Q: What does r2SCAN give for V2WMo3 [#65]?
A: The density of states at the Fermi level with spin-orbit coupling is 0.48 per eV per atom.

Task: estimate the r2SCAN result for Cu2IrGa [#216].
Answer: density of states at the Fermi level with spin-orbit coupling 0.36 per eV per atom

Q: What does r2SCAN+rVV10 give for Sn3TeSe8 [#166]?
A: The density of states at the Fermi level with spin-orbit coupling is 0.05 per eV per atom.

Q: What does r2SCAN give for NbV6W5 [#71]?
A: The density of states at the Fermi level with spin-orbit coupling is 1.01 per eV per atom and the cohesive energy including spin-orbit coupling is 6.05 eV atom⁻¹.

Q: What does r2SCAN give for La5InSn3 [#193]?
A: The density of states at the Fermi level with spin-orbit coupling is 0.78 per eV per atom.

Task: estimate the r2SCAN result for Remeika phase Tb3Co4Sn13.
Answer: density of states at the Fermi level with spin-orbit coupling 0.36 per eV per atom

Task: estimate the r2SCAN result for Au3InSn2 [#139].
Answer: density of states at the Fermi level with spin-orbit coupling 0.41 per eV per atom

Q: What does r2SCAN give for PdPtZn [Pm]?
A: The density of states at the Fermi level with spin-orbit coupling is 0.41 per eV per atom.

Q: What does r2SCAN give for Hf2InN [#160]?
A: The density of states at the Fermi level with spin-orbit coupling is 0.34 per eV per atom.

Q: What does r2SCAN+rVV10 give for La3NiBi [#62]?
A: The density of states at the Fermi level with spin-orbit coupling is 0.29 per eV per atom.

Task: estimate the r2SCAN result for Y6SnP3S2 [#12].
Answer: density of states at the Fermi level with spin-orbit coupling 0.26 per eV per atom

Task: estimate the r2SCAN+rVV10 result for La6PtAs2Se3 [#12].
Answer: density of states at the Fermi level with spin-orbit coupling 0.58 per eV per atom

Q: What does r2SCAN give for Ni2SnSb [#187]?
A: The density of states at the Fermi level with spin-orbit coupling is 0.49 per eV per atom.

Task: estimate the r2SCAN result for FeTa4S8 [#194].
Answer: density of states at the Fermi level with spin-orbit coupling 0.37 per eV per atom and cohesive energy including spin-orbit coupling 5.64 eV atom⁻¹

Task: estimate the r2SCAN result for SrIr2Sn2 [#139].
Answer: density of states at the Fermi level with spin-orbit coupling 0.28 per eV per atom

Q: What does r2SCAN+rVV10 give for Rb3U3GeSe8 [#166]?
A: The density of states at the Fermi level with spin-orbit coupling is 0.29 per eV per atom.